| compound | symmetry | method | electron effective mass m* [m0] |
|---|---|---|---|
| monoclinic ZrMo2O8 | C2/c | r2SCAN meta-GGA | 2.00 |
| SrBeGe2O6 | C2/c | r2SCAN meta-GGA | 0.47 |
| Sr2La2O5 | Cmce | r2SCAN meta-GGA | 1.40 |
| MgZrO3 | Pnma | r2SCAN meta-GGA | 1.40 |
| Tb2GeTaN5 | Cmc2_1 | r2SCAN meta-GGA | 0.40 |
| MnPdBr6 | C2/m | r²SCAN+U+rVV10 | 0.81 |
| BaAg2Te2 | P-1 | r²SCAN+rVV10 | 0.21 |
| CaSc2PaS6 | R3 | r2SCAN meta-GGA | 5.40 |
| Cs5PuO6 | C2/m | r2SCAN meta-GGA | 23.00 |
| Cs5PS4Cl2 | Amm2 | r²SCAN+rVV10 | 1.20 |
| In2GeS4 | C2/m | r2SCAN meta-GGA | 0.29 |
| CuCoIrO6 | P31c | r²SCAN+U | 3.80 |
| Ba2YAlSe5 | P-1 | r²SCAN+rVV10 | 0.55 |
| Sr4Mn3O10 | Cmce | r²SCAN+U | 13.00 |
| Ca11GaSb9 | Iba2 | r²SCAN+rVV10 | 1.90 |
| C2H6KO6P | P2_1/c | r²SCAN+rVV10 | 17.00 |
| ordered KBiSe0.5S1.5 | P1 | r²SCAN+rVV10 | 0.34 |
| MnHBr4 | P-1 | r²SCAN+U+rVV10 | 3.10 |
| Na2O2 | P-62m | r2SCAN meta-GGA | 0.74 |
| BaMnPF | P4/nmm | r2SCAN meta-GGA | 3.20 |
| BaSrAuSb | F-43m | r²SCAN+rVV10 | 0.18 |
| TlPuO4 | P21/c | r2SCAN meta-GGA | 4.50 |
| Fr5CuO2Te | P4/mmm | r²SCAN+rVV10 | 0.44 |
| PbCdMnCl6 | P-31c | r²SCAN+U+rVV10 | 1.10 |
| Rb4VF6 | R-3c | r²SCAN+U | 0.56 |
| Ba2IrTaO6 | Fm-3m | r2SCAN meta-GGA | 0.48 |
| RbLi2SbI6 | R-3 | r²SCAN+rVV10 | 3.60 |
| KCo2CrCl8 | R-3 | r²SCAN+U+rVV10 | 26.00 |
| Mn7(HPO4)4(PO4)2 | P-1 | r²SCAN+U | 0.49 |
| CaScH5 | C2/c | r2SCAN meta-GGA | 1.70 |
| CsTmO2 | R-3m | r2SCAN meta-GGA | 0.47 |
| MgAsS3 | C2/m | r²SCAN+rVV10 | 0.66 |